O-deficient site (V_O) with added N close to the a-SiO2/a-InGaZnO4 interface, within non-crystalline InGaZnO4, 3.3 Å from interface no. 1 | r²SCAN (remark: one site in one model; includes a wider rearrangement of the stack; not checked against measurements) | binding energy (positive if bound) relative to a free N atom (charge 0 before and after) 3.64 eV
O-deficient site (V_O) with added N close to the a-HfO2/a-InGa3Zn2O8 interface, within non-crystalline InGa3Zn2O8, 6.3 Å from interface no. 1 | HSE06 (remark: one site in one model; a nearby site is lower; a lower state of another sort isn't counted; a lower structure may be missing; not checked against measurements) | binding energy (positive if bound) relative to a free N atom (Fermi level at the VBM of amorphous InGa3Zn2O8) 1.61 eV | binding energy (positive if bound) relative to a free N atom (Fermi level at mid-gap of amorphous InGa3Zn2O8) 3.04 eV
O-deficient site (V_O) with added N close to the a-Al2O3/a-InGaZnO4 interface, within non-crystalline InGaZnO4, 1.5 Å from interface no. 1 | HSE06 (remark: one site in one model; a nearby site is lower; a lower state of another sort isn't counted; a lower structure may be missing; includes a wider rearrangement of the stack; not checked against measurements) | binding energy (positive if bound) relative to a free N atom (Fermi level at the CBM of amorphous InGaZnO4) 4.71 eV
O-deficient site (V_O) with added N close to the a-Al2O3/a-InGa3Zn2O8 interface, within non-crystalline Al2O3, 1.2 Å from interface no. 1 | HISS (remark: one site in one model; includes a wider rearrangement of the stack; not checked against measurements) | binding energy (positive if bound) relative to a free N atom (charge +1 before and after) 4.21 eV
O-deficient site (V_O) with added N close to the a-HfO2/a-InGaZn4O7 interface, within non-crystalline HfO2, 0.2 Å from interface no. 1 | r²SCAN (remark: one site in one model; not checked against measurements) | binding energy (positive if bound) relative to a free N atom (charge 0 before and after) 5.62 eV
O-deficient site (V_O) with added N close to the a-Al2O3/a-InGaZn4O7 interface, within non-crystalline Al2O3, 0.2 Å from interface no. 1 | HISS (remark: one site in one model; a nearby site is lower; a lower state of another sort isn't counted; a lower structure may be missing; includes a wider rearrangement of the stack; not checked against measurements) | binding energy (positive if bound) relative to a free N atom (charge +2 before and after) 2.20 eV | binding energy (positive if bound) relative to a free N atom (Fermi level at the VBM of amorphous InGaZn4O7) 3.35 eV | binding energy (positive if bound) relative to a free N atom (Fermi level at mid-gap of amorphous InGaZn4O7) 2.20 eV
O-deficient site (V_O) with added N close to the a-HfO2/a-In3GaZn2O8 interface, within non-crystalline In3GaZn2O8, 0.5 Å from interface no. 1 | r²SCAN (remark: one site in one model; not checked against measurements) | binding energy (positive if bound) relative to a free N atom (charge +1 before and after) 3.57 eV | binding energy (positive if bound) relative to a free N atom (charge 0 before and after) 3.73 eV
O-deficient site (V_O) with added N close to the a-Al2O3/a-In3GaZn2O8 interface, within non-crystalline In3GaZn2O8, 0.4 Å from interface no. 1 | HISS (remark: one site in one model; a lower structure may be missing; the passivant doesn't stay bonded at the defect; not checked against measurements) | binding energy (positive if bound) relative to a free N atom (charge +2 before and after) -0.39 eV | binding energy (positive if bound) relative to a free N atom (Fermi level at the VBM of amorphous In3GaZn2O8) -0.39 eV